Calculated properties

## initially bare GaAs(110), after adsorbing 13.3 F per nm², 1.35 nm² cell
r2SCAN+rVV10 results
remark: a rebuilt layer, which a real surface needn't reach
number of cleaved back bonds in the supercell: 18

## initially bare 4H-SiC(11-20), after adsorbing 1.9 Br per nm², 1.07 nm² cell
r2SCAN+rVV10 results
number of cleaved back bonds in the supercell: 0

## initially unpassivated In₀.₅Ga₀.₅As(110) with chlorine adsorbed to an areal density of 16.5 atoms/nm², 1.46 nm² cell
r2SCAN+rVV10 results
remark: a rebuilt layer, which a real surface needn't reach; the alloy is an ordered stand-in
number of cleaved back bonds in the supercell: 19

## F-covered Ag(111) at a coverage of 1.2 F atoms/nm², starting from the clean surface, 0.86 nm² cell
r2SCAN+rVV10 results
number of cleaved back bonds in the supercell: 0

## initially unpassivated HfN(100) with fluorine adsorbed to an areal density of 1.2 atoms/nm², 0.81 nm² cell
r2SCAN+rVV10 results
number of cleaved back bonds in the supercell: 0

## Br-covered Nb(110) at a coverage of 4.3 Br atoms/nm², starting from the clean surface, 0.92 nm² cell
r2SCAN+rVV10 results
number of cleaved back bonds in the supercell: 0

## Ge(111), with one H on each top Ge atom, after replacing 0.8 H per nm² by F, 1.25 nm² cell
r2SCAN+rVV10 results
number of cleaved back bonds in the supercell: 0

## GaN(101̄0):OH,H (one OH per top Ga, one H per top N) with 4.1 OH nm⁻² → Br, 0.99 nm² cell
r2SCAN+rVV10 results
number of cleaved back bonds in the supercell: 0

## HCl-modified α-MoO₃(010) (10.8 molecules/nm² adsorbed on the bare surface), 1.29 nm² cell
r2SCAN+rVV10 results
remark: a rebuilt layer, which a real surface needn't reach; the slab may be too thin
number of cleaved back bonds in the supercell: 9

## initially unpassivated silicon (111), 2×2 adatom model with rest atoms, after adsorbing 3.9 bromine atoms per nm², 1.53 nm² cell
r2SCAN+rVV10 results
number of cleaved back bonds in the supercell: 0

## β-Si₃N₄(0001), bare and rearranged, with 4.0 groups of 2 N per nm² each exchanged for 3 O, 1.50 nm² cell
r2SCAN+rVV10 results
remark: a rebuilt layer, which a real surface needn't reach
number of cleaved back bonds in the supercell: 2

## reconstructed, F-bearing fluorinated monoclinic HfO₂(1̄11) surface with 0.8 HF adsorbed per nm², 1.31 nm² cell
r2SCAN+rVV10 results
remark: a rebuilt layer, which a real surface needn't reach
number of cleaved back bonds in the supercell: 1